r2SCAN+SOC run on (110)-oriented Ir3PtAl4 surface (space group P4/mmm), 10.3 Å thick film (remark: doubtful: it includes the strain energy of another functional's geometry) finished: surface energy = 2.13 J/m2
PET-MAD-S 1.6 (machine-learned potential) run on RhPdZnAl (space group P4mm), (110) surface, 6.4 Å film finished: surface energy = 1.69 J/m2
BEEF-vdW run on (110)-oriented molybdenum phosphide surface (space group I41md), 6.8 Å thick film (remark: doubtful: it includes the strain energy of another functional's geometry) finished: surface energy = 1.98 J/m2
r2SCAN+D3(BJ) run on (100)-oriented In2AlAs3 surface (space group C2), 6.3 Å thick film finished: surface energy = 0.85 J/m2